Relaxed structures from a DFT study of Mg on Si's site next to S on C's site in SiC (P63mc)

They can include metastable forms and reference structures, such as a clean host or a free molecule. Learned potentials proposed many of the starting structures, and made any amorphous part.

A periodic cell (C199MgSSi199, charge +1, net moment 1 μB), relaxed in DD-r2SCAN (15.1% exact exchange):
400
Lattice="15.3472 0 0 -7.6736 13.291 0 0 0 20.0951" pbc="T T T"
Si -0.001 0 0.002
Si 3.069 0.001 0.002
Si 6.139 0 0.002
Si 9.209 0.001 0.001
Si 12.276 0.001 0.001
Si -1.537 2.66 0.003
Si 1.534 2.659 0.002
Si 4.603 2.659 0.002
Si 7.675 2.66 0.003
Si 10.742 2.659 0.002
Si -3.07 5.316 0.002
Si -0.001 5.317 0.001
Si 3.069 5.318 0
Si 6.139 5.317 0.001
Si 9.208 5.316 0.002
Si -4.605 7.973 0.003
Si -1.534 7.973 0.001
Si 1.535 7.975 0
Si 4.603 7.975 0
Si 7.672 7.973 0.001
Si -6.14 10.633 0.002
Si -3.069 10.633 0.002
Si 0.002 10.632 -0.001
Si 3.069 10.633 0
Si 6.136 10.632 -0.001
C 0 0 1.884
C 3.069 0.001 1.883
C 6.138 0 1.884
C 9.209 0.001 1.881
C 12.276 0.001 1.881
C -1.536 2.659 1.883
C 1.535 2.658 1.884
C 4.603 2.658 1.884
C 7.674 2.659 1.883
C 10.742 2.659 1.884
C -3.07 5.317 1.884
C -0.001 5.317 1.881
C 3.069 5.318 1.879
C 6.139 5.317 1.881
C 9.208 5.317 1.884
C -4.605 7.974 1.883
C -1.535 7.974 1.882
C 1.534 7.975 1.881
C 4.603 7.975 1.881
C 7.673 7.974 1.881
C -6.14 10.634 1.884
C -3.07 10.634 1.884
C 0.001 10.632 1.879
C 3.069 10.633 1.881
C 6.136 10.632 1.879
Si -0.002 1.774 2.51
Si 3.069 1.77 2.515
Si 6.14 1.774 2.51
Si 9.208 1.773 2.512
Si 12.277 1.773 2.512
Si -1.535 4.431 2.512
Si 1.534 4.433 2.507
Si 4.603 4.433 2.507
Si 7.673 4.431 2.512
Si 10.742 4.431 2.512
Si -3.069 7.088 2.511
Si 0 7.089 2.509
Si 3.069 7.089 2.51
Si 6.137 7.089 2.509
Si 9.207 7.088 2.511
Si -4.605 9.745 2.508
Si -1.532 9.746 2.505
Si 1.535 9.746 2.509
Si 4.602 9.746 2.509
Si 7.67 9.746 2.505
Si -6.138 12.407 2.513
Si -3.072 12.407 2.513
Si 0.003 12.404 2.506
Si 3.069 12.405 2.51
Si 6.135 12.404 2.506
C -0.002 1.773 4.397
C 3.069 1.771 4.408
C 6.14 1.773 4.397
C 9.208 1.772 4.401
C 12.277 1.772 4.401
C -1.535 4.431 4.401
C 1.534 4.436 4.393
C 4.603 4.436 4.392
C 7.673 4.431 4.401
C 10.742 4.431 4.402
C -3.069 7.089 4.401
C 0.001 7.09 4.398
C 3.069 7.09 4.399
C 6.137 7.09 4.398
C 9.207 7.089 4.401
C -4.605 9.746 4.396
C -1.529 9.745 4.392
C 1.536 9.746 4.398
C 4.602 9.746 4.398
C 7.667 9.745 4.392
C -6.138 12.408 4.406
C -3.072 12.408 4.406
C 0.005 12.402 4.391
C 3.069 12.404 4.397
C 6.133 12.402 4.391
Si 3.069 0.003 5.043
Si 9.21 -0.001 5.017
Si 12.275 -0.001 5.017
Si -1.536 2.659 5.022
Si 1.532 2.667 5.01
Si 4.606 2.667 5.01
Si 7.674 2.659 5.022
Si 10.742 2.658 5.022
Si -3.07 5.317 5.021
Si 0 5.319 5.018
Si 3.069 5.319 5.017
Si 6.138 5.319 5.018
Si 9.208 5.317 5.021
Si -4.605 7.974 5.018
Si -1.532 7.974 5.016
Si 1.535 7.975 5.019
Si 4.603 7.975 5.019
Si 7.67 7.974 5.016
Si -3.061 10.629 5.001
Si 0.004 10.632 5.016
Si 3.069 10.633 5.019
Si 6.134 10.632 5.015
Si 9.199 10.629 5.001
Si -1.525 13.289 5.008
Si 7.662 13.289 5.008
C -1.537 2.659 6.908
C 1.529 2.679 6.882
C 4.608 2.679 6.882
C 7.675 2.659 6.908
C 10.742 2.659 6.906
C -3.07 5.318 6.906
C -0.001 5.322 6.902
C 3.069 5.32 6.903
C 6.139 5.322 6.902
C 9.208 5.318 6.906
C -4.605 7.975 6.906
C -1.531 7.973 6.901
C 1.535 7.975 6.904
C 4.602 7.975 6.904
C 7.668 7.973 6.901
C -3.051 10.62 6.881
C 0.004 10.631 6.902
C 3.069 10.631 6.904
C 6.133 10.631 6.902
C 9.189 10.62 6.881
C -1.511 13.283 6.88
C 1.54 13.289 6.901
C 4.597 13.289 6.901
C 7.648 13.283 6.88
C 3.069 0.006 6.969
Si 1.46 0.924 7.52
Si 4.677 0.924 7.521
Si 7.688 0.885 7.534
Si 10.742 0.886 7.531
Si 13.797 0.885 7.534
Si 3.069 3.545 7.524
Si 9.209 3.546 7.534
Si 12.276 3.546 7.534
Si -0.005 3.555 7.533
Si 6.143 3.555 7.533
Si -1.535 6.203 7.529
Si 1.534 6.204 7.531
Si 4.603 6.204 7.531
Si 7.672 6.203 7.529
Si 10.742 6.202 7.532
Si -3.063 8.852 7.524
Si 0.003 8.86 7.53
Si 3.069 8.861 7.532
Si 6.134 8.86 7.53
Si 9.201 8.852 7.524
Si -4.605 11.459 7.466
Si -1.526 11.521 7.52
Si 1.538 11.519 7.53
Si 4.6 11.519 7.53
Si 7.664 11.521 7.52
C 1.321 0.996 9.344
C 4.816 0.996 9.344
C -4.605 11.213 9.328
C 7.723 0.885 9.427
C 10.742 0.89 9.422
C 13.762 0.885 9.427
C 3.069 3.543 9.419
C -0.021 3.582 9.426
C 6.159 3.582 9.426
C 9.212 3.55 9.425
C 12.273 3.55 9.425
C -1.54 6.208 9.421
C 1.535 6.206 9.424
C 4.603 6.206 9.424
C 7.678 6.208 9.421
C 10.742 6.204 9.425
C -3.055 8.836 9.421
C 9.193 8.836 9.421
C 0.005 8.861 9.424
C 3.069 8.861 9.425
C 6.133 8.861 9.424
C -1.524 11.523 9.419
C 1.54 11.519 9.424
C 4.597 11.519 9.424
C 7.662 11.523 9.419
Mg 3.069 0.01 9.51
Si 6.176 0.023 10.019
Si 9.228 0.002 10.043
Si 12.257 0.002 10.043
Si 15.309 0.023 10.019
Si 1.509 2.671 10.017
Si 4.629 2.671 10.017
Si 7.679 2.662 10.039
Si 10.742 2.661 10.042
Si 13.806 2.662 10.039
Si -3.071 5.318 10.043
Si -0.007 5.333 10.043
Si 3.069 5.315 10.039
Si 6.144 5.333 10.043
Si 9.209 5.318 10.043
Si -1.519 7.965 10.045
Si 1.539 7.975 10.044
Si 4.599 7.975 10.044
Si 7.657 7.965 10.045
Si 10.743 7.97 10.044
Si -3.02 10.601 10.047
Si 0.012 10.633 10.041
Si 3.069 10.63 10.044
Si 6.126 10.633 10.041
Si 9.157 10.601 10.047
C 6.178 0.003 11.93
C 9.223 0.002 11.931
C 12.262 0.002 11.931
C 15.307 0.003 11.93
C -1.537 2.66 11.93
C 1.514 2.687 11.927
C 4.624 2.687 11.927
C 7.675 2.66 11.93
C 10.742 2.661 11.93
C -3.071 5.318 11.93
C -0.009 5.328 11.93
C 3.069 5.321 11.93
C 6.147 5.328 11.93
C 9.209 5.318 11.93
C -4.605 7.977 11.931
C -1.529 7.964 11.931
C 1.535 7.975 11.932
C 4.603 7.975 11.931
C 7.667 7.964 11.931
C -3.049 10.602 11.937
C 0.006 10.631 11.933
C 3.069 10.633 11.932
C 6.132 10.631 11.933
C 9.186 10.602 11.937
S -4.605 13.275 11.865
Si -0.013 1.78 12.571
Si 6.151 1.78 12.571
Si 9.212 1.775 12.56
Si 12.273 1.775 12.56
Si 3.069 2.012 12.631
Si -1.539 4.433 12.56
Si 7.677 4.433 12.56
Si 10.742 4.431 12.559
Si 1.518 4.463 12.56
Si 4.62 4.463 12.56
Si -3.069 7.084 12.561
Si 0.003 7.089 12.565
Si 3.069 7.093 12.56
Si 6.134 7.089 12.564
Si 9.206 7.084 12.561
Si -4.605 9.733 12.575
Si -1.506 9.714 12.569
Si 1.541 9.744 12.562
Si 4.597 9.744 12.562
Si 7.644 9.714 12.569
Si -6.353 12.29 12.644
Si -2.856 12.29 12.644
Si 0.04 12.404 12.563
Si 3.069 12.403 12.565
Si 6.097 12.404 12.563
C 10.742 4.431 14.449
C -0.002 1.772 14.459
C 3.069 1.793 14.468
C 6.139 1.772 14.459
C 9.209 1.773 14.451
C 12.276 1.773 14.451
C -1.536 4.432 14.45
C 1.532 4.436 14.452
C 4.606 4.436 14.452
C 7.674 4.432 14.45
C -3.07 7.089 14.451
C 0 7.089 14.453
C 3.069 7.09 14.45
C 6.137 7.089 14.453
C 9.207 7.089 14.451
C -4.605 9.748 14.459
C -1.53 9.742 14.456
C 1.536 9.746 14.451
C 4.602 9.746 14.451
C 7.668 9.742 14.456
C -6.161 12.393 14.477
C -3.048 12.393 14.477
C 0.007 12.404 14.454
C 3.069 12.404 14.454
C 6.131 12.404 14.454
Si 3.069 0 15.068
Si 6.162 0.007 15.097
Si 9.214 0.003 15.078
Si 12.271 0.003 15.078
Si 15.323 0.007 15.097
Si 1.518 2.673 15.092
Si 4.62 2.673 15.092
Si 7.68 2.662 15.077
Si 10.743 2.66 15.073
Si 13.805 2.662 15.077
Si -0.005 5.32 15.077
Si 3.069 5.322 15.076
Si 6.142 5.32 15.077
Si 9.209 5.316 15.073
Si 12.276 5.316 15.073
Si -1.533 7.968 15.079
Si 1.535 7.975 15.075
Si 4.602 7.975 15.075
Si 7.671 7.968 15.079
Si 10.742 7.968 15.078
Si -3.063 10.612 15.097
Si 0.007 10.631 15.079
Si 3.069 10.632 15.076
Si 6.131 10.631 15.079
Si 9.201 10.612 15.097
C 3.069 0 16.945
C 6.143 0.001 16.966
C 9.209 0.001 16.958
C 12.276 0.001 16.958
C 15.342 0.001 16.966
C -1.537 2.659 16.958
C 1.532 2.661 16.964
C 4.606 2.661 16.964
C 7.674 2.659 16.958
C 10.742 2.659 16.956
C -3.07 5.317 16.956
C -0.001 5.317 16.957
C 3.069 5.317 16.956
C 6.139 5.317 16.957
C 9.208 5.317 16.955
C -4.605 7.974 16.958
C -1.535 7.974 16.958
C 1.535 7.975 16.956
C 4.603 7.975 16.956
C 7.673 7.974 16.958
C -3.068 10.629 16.966
C 0.001 10.633 16.958
C 3.069 10.633 16.957
C 6.137 10.633 16.958
C 9.206 10.629 16.966
Si 1.532 0.888 17.589
Si 4.606 0.888 17.589
Si 7.678 0.889 17.593
Si 10.742 0.888 17.588
Si 13.807 0.889 17.593
Si -0.005 3.547 17.592
Si 3.069 3.549 17.591
Si 6.143 3.547 17.592
Si 9.21 3.546 17.587
Si 12.275 3.546 17.587
Si -1.536 6.201 17.588
Si 1.534 6.204 17.587
Si 4.604 6.204 17.587
Si 7.674 6.201 17.588
Si 10.742 6.201 17.587
Si -3.07 8.855 17.593
Si 0.001 8.859 17.587
Si 3.069 8.861 17.586
Si 6.137 8.859 17.587
Si 9.207 8.855 17.593
Si -4.605 11.517 17.589
Si -1.531 11.517 17.592
Si 1.536 11.52 17.587
Si 4.602 11.52 17.587
Si 7.669 11.517 17.592
C 1.535 0.886 19.474
C 4.603 0.886 19.474
C 7.674 0.887 19.477
C 10.742 0.888 19.474
C 13.811 0.887 19.477
C -0.001 3.544 19.477
C 3.069 3.545 19.475
C 6.139 3.544 19.477
C 9.208 3.545 19.474
C 12.277 3.545 19.475
C -1.536 6.202 19.474
C 1.534 6.203 19.473
C 4.604 6.203 19.473
C 7.674 6.202 19.474
C 10.742 6.202 19.474
C -3.07 8.86 19.477
C -0.001 8.86 19.473
C 3.069 8.861 19.473
C 6.138 8.86 19.473
C 9.208 8.86 19.477
C -4.605 11.521 19.474
C -1.534 11.519 19.476
C 1.535 11.52 19.474
C 4.603 11.52 19.474
C 7.672 11.519 19.476

A periodic cell (C199MgSSi199), relaxed in DD-r2SCAN (15.1% exact exchange):
400
Lattice="15.3472 0 0 -7.6736 13.291 0 0 0 20.0951" pbc="T T T"
Si -0.001 0 0.003
Si 3.069 0 0.003
Si 6.138 0 0.003
Si 9.209 0.001 0.001
Si 12.276 0.001 0.001
Si -1.537 2.66 0.003
Si 1.534 2.659 0.003
Si 4.603 2.659 0.003
Si 7.675 2.66 0.003
Si 10.743 2.659 0.002
Si -3.07 5.317 0.002
Si -0.002 5.318 0.001
Si 3.069 5.319 0
Si 6.139 5.318 0.001
Si 9.208 5.317 0.002
Si -4.605 7.973 0.003
Si -1.535 7.974 0.001
Si 1.534 7.975 0
Si 4.604 7.975 0
Si 7.673 7.974 0.001
Si -6.14 10.633 0.003
Si -3.07 10.633 0.003
Si 0.001 10.632 0
Si 3.069 10.633 0
Si 6.137 10.632 0
C 0 0 1.883
C 3.069 0 1.882
C 6.138 0 1.883
C 9.209 0.001 1.881
C 12.276 0.001 1.881
C -1.536 2.659 1.883
C 1.535 2.659 1.883
C 4.603 2.658 1.883
C 7.674 2.659 1.883
C 10.743 2.659 1.884
C -3.07 5.317 1.884
C -0.002 5.318 1.881
C 3.069 5.319 1.879
C 6.139 5.318 1.881
C 9.208 5.317 1.884
C -4.605 7.974 1.883
C -1.535 7.974 1.881
C 1.534 7.975 1.881
C 4.603 7.975 1.881
C 7.673 7.974 1.881
C -6.139 10.634 1.883
C -3.07 10.634 1.883
C 0.001 10.632 1.879
C 3.069 10.633 1.881
C 6.137 10.632 1.879
Si -0.002 1.773 2.512
Si 3.069 1.77 2.517
Si 6.139 1.773 2.512
Si 9.208 1.773 2.513
Si 12.277 1.773 2.513
Si -1.535 4.431 2.513
Si 1.534 4.433 2.508
Si 4.603 4.433 2.508
Si 7.673 4.431 2.513
Si 10.743 4.431 2.514
Si -3.07 7.089 2.513
Si 0 7.089 2.511
Si 3.069 7.09 2.51
Si 6.138 7.089 2.511
Si 9.208 7.089 2.513
Si -4.605 9.746 2.512
Si -1.533 9.746 2.508
Si 1.535 9.747 2.51
Si 4.603 9.747 2.51
Si 7.671 9.746 2.508
Si -6.137 12.407 2.517
Si -3.072 12.407 2.517
Si 0.001 12.404 2.508
Si 3.069 12.405 2.511
Si 6.136 12.404 2.508
C -0.002 1.773 4.397
C 3.069 1.77 4.406
C 6.14 1.773 4.397
C 9.208 1.772 4.402
C 12.277 1.773 4.401
C -1.535 4.431 4.401
C 1.534 4.437 4.391
C 4.603 4.437 4.392
C 7.673 4.431 4.402
C 10.743 4.431 4.402
C -3.07 7.089 4.401
C 0.001 7.09 4.398
C 3.069 7.091 4.398
C 6.137 7.09 4.398
C 9.208 7.089 4.402
C -4.605 9.745 4.397
C -1.53 9.744 4.392
C 1.536 9.746 4.398
C 4.602 9.746 4.398
C 7.668 9.744 4.392
C -6.137 12.406 4.406
C -3.072 12.406 4.406
C 0.005 12.402 4.392
C 3.069 12.404 4.398
C 6.133 12.402 4.392
Si -1.534 2.658 5.024
Si 1.534 2.666 5.013
Si 4.604 2.666 5.013
Si 7.672 2.658 5.024
Si 10.743 2.658 5.024
Si -3.069 5.317 5.024
Si 0.001 5.319 5.02
Si 3.069 5.319 5.019
Si 6.137 5.319 5.02
Si 9.207 5.317 5.024
Si -4.605 7.976 5.024
Si -1.533 7.975 5.02
Si 1.535 7.975 5.02
Si 4.603 7.975 5.02
Si 7.671 7.975 5.02
Si -3.064 10.629 5.013
Si 0.001 10.632 5.018
Si 3.069 10.633 5.02
Si 6.136 10.632 5.019
Si 9.201 10.629 5.013
Si -1.528 13.288 5.013
Si 1.535 13.29 5.02
Si 4.603 13.29 5.02
Si 7.666 13.288 5.013
Si 3.069 0 5.056
C -1.536 2.659 6.908
C 1.53 2.68 6.881
C 4.608 2.68 6.881
C 7.674 2.659 6.908
C 10.742 2.659 6.907
C -3.07 5.317 6.907
C -0.001 5.322 6.901
C 3.069 5.322 6.902
C 6.139 5.322 6.902
C 9.208 5.317 6.907
C -4.605 7.975 6.908
C -1.531 7.972 6.901
C 1.535 7.976 6.904
C 4.603 7.976 6.904
C 7.669 7.972 6.902
C -3.053 10.619 6.881
C 0.003 10.631 6.902
C 3.069 10.632 6.904
C 6.135 10.631 6.902
C 9.191 10.619 6.881
C -1.514 13.284 6.881
C 1.539 13.289 6.902
C 4.599 13.289 6.902
C 7.652 13.284 6.881
C 3.069 0 6.959
Si 1.475 0.921 7.525
Si 4.663 0.921 7.525
Si 7.682 0.883 7.536
Si 10.742 0.885 7.532
Si 13.804 0.883 7.536
Si 3.069 3.546 7.524
Si 9.208 3.545 7.535
Si 12.277 3.545 7.535
Si -0.002 3.554 7.536
Si 6.14 3.554 7.536
Si -1.534 6.204 7.532
Si 1.534 6.204 7.531
Si 4.604 6.204 7.532
Si 7.672 6.204 7.532
Si 10.743 6.203 7.535
Si -3.063 8.855 7.536
Si 0.001 8.86 7.531
Si 3.069 8.861 7.532
Si 6.137 8.86 7.532
Si 9.201 8.855 7.536
Si -4.605 11.451 7.525
Si -1.535 11.519 7.524
Si 1.535 11.518 7.532
Si 4.603 11.518 7.531
Si 7.673 11.519 7.524
C 1.325 1.007 9.344
C 4.812 1.007 9.344
C -4.605 11.278 9.344
C 7.719 0.883 9.427
C 10.742 0.887 9.423
C 13.766 0.883 9.428
C 3.069 3.547 9.418
C 9.211 3.547 9.426
C 12.274 3.547 9.426
C -0.02 3.587 9.428
C 6.158 3.587 9.427
C -1.536 6.202 9.423
C 1.534 6.207 9.424
C 4.604 6.207 9.425
C 7.674 6.203 9.423
C 10.742 6.199 9.426
C -3.044 8.823 9.427
C 9.181 8.823 9.428
C 0.003 8.859 9.424
C 3.069 8.861 9.425
C 6.135 8.859 9.425
C -1.533 11.518 9.418
C 1.538 11.517 9.425
C 4.6 11.517 9.425
C 7.671 11.518 9.418
Mg 3.069 0 9.538
Si 6.161 0.019 10.011
Si 9.224 0 10.041
Si 12.261 0 10.041
Si 15.324 0.019 10.011
Si 1.506 2.669 10.011
Si 4.631 2.669 10.011
Si 7.675 2.66 10.036
Si 10.742 2.659 10.041
Si 13.81 2.66 10.036
Si -3.07 5.317 10.041
Si -0.008 5.331 10.041
Si 3.069 5.316 10.037
Si 6.146 5.332 10.041
Si 9.208 5.317 10.041
Si -1.527 7.961 10.04
Si 1.536 7.976 10.042
Si 4.602 7.976 10.042
Si 7.664 7.961 10.041
Si 10.742 7.972 10.036
Si -3.075 10.604 10.011
Si -0.002 10.634 10.037
Si 3.069 10.631 10.042
Si 6.14 10.634 10.037
Si 9.212 10.604 10.011
S 3.069 0 11.879
C 6.176 0.002 11.928
C 9.222 0.001 11.931
C 12.263 0.002 11.931
C 15.309 0.002 11.928
C -1.536 2.659 11.93
C 1.514 2.69 11.928
C 4.624 2.69 11.928
C 7.674 2.659 11.93
C 10.743 2.66 11.93
C -0.009 5.329 11.931
C 3.069 5.322 11.931
C 6.147 5.329 11.931
C 9.209 5.316 11.93
C 12.276 5.316 11.93
C -4.605 7.974 11.93
C -1.529 7.962 11.931
C 1.534 7.975 11.931
C 4.603 7.975 11.931
C 7.667 7.962 11.931
C -3.053 10.6 11.928
C 0.004 10.631 11.931
C 3.069 10.633 11.931
C 6.134 10.63 11.931
C 9.19 10.6 11.928
Si -0.01 1.778 12.567
Si 6.147 1.778 12.567
Si 9.211 1.774 12.557
Si 12.274 1.774 12.557
Si 3.069 2.012 12.634
Si -1.538 4.433 12.557
Si 7.676 4.433 12.557
Si 10.743 4.431 12.556
Si 1.517 4.463 12.558
Si 4.62 4.463 12.558
Si -3.07 7.086 12.557
Si 0.001 7.09 12.562
Si 3.069 7.094 12.558
Si 6.136 7.09 12.562
Si 9.207 7.086 12.557
Si -4.605 9.736 12.567
Si -1.516 9.716 12.558
Si 1.538 9.745 12.558
Si 4.599 9.745 12.558
Si 7.653 9.716 12.558
Si -6.347 12.285 12.634
Si -2.862 12.285 12.634
Si 0.036 12.404 12.558
Si 3.069 12.403 12.562
Si 6.102 12.404 12.558
C 10.742 4.431 14.449
C -0.001 1.772 14.458
C 3.069 1.798 14.474
C 6.138 1.773 14.459
C 9.209 1.773 14.45
C 12.277 1.772 14.45
C -1.535 4.431 14.45
C 1.532 4.437 14.452
C 4.606 4.437 14.452
C 7.673 4.432 14.45
C -3.07 7.089 14.45
C 0.001 7.09 14.453
C 3.069 7.091 14.45
C 6.137 7.09 14.453
C 9.207 7.089 14.45
C -4.605 9.747 14.458
C -1.531 9.742 14.452
C 1.536 9.746 14.45
C 4.602 9.746 14.45
C 7.669 9.742 14.452
C -6.161 12.392 14.474
C -3.048 12.392 14.474
C 0.006 12.404 14.452
C 3.069 12.404 14.453
C 6.132 12.404 14.452
Si 3.069 0 15.064
Si 6.159 0.006 15.093
Si 9.213 0.002 15.075
Si 12.272 0.002 15.075
Si 15.326 0.006 15.092
Si 1.519 2.674 15.092
Si 4.619 2.674 15.093
Si 7.679 2.662 15.075
Si 10.743 2.66 15.071
Si 13.806 2.662 15.075
Si -0.004 5.321 15.075
Si 3.069 5.323 15.074
Si 6.142 5.321 15.075
Si 9.209 5.316 15.071
Si 12.276 5.316 15.071
Si -1.534 7.97 15.075
Si 1.535 7.975 15.073
Si 4.603 7.976 15.073
Si 7.672 7.97 15.075
Si 10.742 7.969 15.074
Si -3.065 10.612 15.093
Si 0.004 10.63 15.075
Si 3.069 10.632 15.073
Si 6.133 10.63 15.074
Si 9.202 10.612 15.092
C 3.069 0 16.944
C 6.142 0.001 16.965
C 9.208 0.001 16.958
C 12.277 0.001 16.957
C 15.343 0.001 16.965
C -1.536 2.659 16.958
C 1.531 2.662 16.965
C 4.606 2.662 16.965
C 7.674 2.66 16.958
C 10.742 2.659 16.955
C -3.07 5.317 16.955
C -0.002 5.317 16.958
C 3.069 5.318 16.957
C 6.14 5.317 16.957
C 9.208 5.317 16.955
C -4.605 7.974 16.958
C -1.536 7.974 16.958
C 1.534 7.975 16.956
C 4.603 7.975 16.955
C 7.674 7.974 16.957
C -3.069 10.629 16.965
C 0 10.633 16.957
C 3.069 10.633 16.956
C 6.138 10.633 16.956
C 9.206 10.629 16.965
Si 1.532 0.887 17.588
Si 4.605 0.887 17.588
Si 7.678 0.889 17.591
Si 10.742 0.888 17.587
Si 13.807 0.889 17.591
Si -0.005 3.547 17.592
Si 3.069 3.549 17.591
Si 6.143 3.548 17.591
Si 9.209 3.546 17.586
Si 12.276 3.546 17.586
Si -1.537 6.202 17.587
Si 1.533 6.204 17.586
Si 4.605 6.204 17.586
Si 7.674 6.202 17.587
Si 10.742 6.201 17.586
Si -3.07 8.856 17.591
Si 0 8.86 17.586
Si 3.069 8.861 17.585
Si 6.138 8.86 17.586
Si 9.208 8.856 17.591
Si -4.605 11.517 17.588
Si -1.532 11.517 17.591
Si 1.535 11.519 17.586
Si 4.602 11.519 17.586
Si 7.67 11.517 17.591
C 1.535 0.886 19.473
C 4.603 0.886 19.473
C 7.674 0.887 19.477
C 10.743 0.888 19.474
C 13.811 0.887 19.477
C -0.002 3.545 19.477
C 3.069 3.546 19.475
C 6.139 3.545 19.477
C 9.208 3.545 19.474
C 12.277 3.545 19.474
C -1.536 6.202 19.474
C 1.533 6.203 19.473
C 4.604 6.203 19.473
C 7.674 6.202 19.473
C 10.743 6.202 19.474
C -3.07 8.86 19.477
C -0.001 8.86 19.473
C 3.069 8.861 19.473
C 6.139 8.86 19.473
C 9.208 8.86 19.477
C -4.605 11.52 19.473
C -1.535 11.519 19.475
C 1.534 11.52 19.473
C 4.603 11.52 19.473
C 7.673 11.519 19.475
